DFT results

formula; space group; method; calculated minimum direct energy gap [eV]; harmonic mean of the directional hole effective masses [m₀]
Ga3B2NP4; R3m; HISS; 0.852; 0.309